Simulation summary

[rev-vdW-DF2] RhCl on O/Rh(111) at an O precoverage of 7.9 atoms/nm², surface cell area 1.01 nm² (remark: the layer rearranges into a higher form than its reference, and a lower one may exist; the search may have missed a lower arrangement of the layer): shortest bond from adsorbate Rh to surface Rh = 2.42 Å, shortest bond from adsorbate Cl to surface Rh = 2.43 Å, Rh-Cl bond length within the adsorbate = 2.33 Å
[DD-PBE0 on HSE06 geometries] alpha-aluminium oxide (R-3c, rhombohedral), vacant Al site neighboring C incorporated on the Al sublattice, charge 0, spin 1, about C1 symmetry, nucleus: Al with 6 O at 1.84 to 1.98 Å, 1.87 Å from the atom with the most spin (remark: the ground state is unsure; the isotropic part lacks core polarization): isotropic ²⁷Al hyperfine coupling a = -13.4 MHz, axial ²⁷Al hyperfine coupling b (A∥ = a + 2b) = 0.60 MHz
[LAK on r2SCAN+rVV10 geometries] 2H-MoS2 (space group P63/mmc) with P replacing 2.08% of the S atoms (7.7×10²⁰ cm⁻³), layered bulk, neutral dopants in a periodic supercell, undoped r2SCAN+rVV10 lattice parameters, without SOC (remark: not checked against measurements): Fermi level below the valence band edge (undoped host with as many holes in jellium) = 0.385 eV
[HSE06 on r2SCAN geometries] amorphous In-Ga-Zn oxide (In:Ga:Zn = 1:1:4), O atom (bonded to 4 Zn; 2.58 Å from the defect) at an O vacancy (charge +2; the missing O was bonded to 1 In and 3 Zn; nearest metals In at 2.0 Å, Zn at 2.4 Å, Zn at 2.4 Å, Zn at 2.5 Å and Zn at 3.1 Å) (remark: such values missed their lab check; a learned potential made the glass; the sign means little, as η is near 1): quadrupole coupling C_Q of ¹⁷O = -2.83 MHz